Simulation summary

Formula; Space group; Case; Functional; Remark; Surface energy per unit area [J m⁻²]
K₂AgVCl₆; P3̄m1; (101̄0) facet, 17.8 Å film; PBEsol; -; 0.09
CdAs₂; Pna2₁; (100) facet, 10.3 Å film; HSE06; doubtful: it includes the strain energy of another functional's geometry; 0.31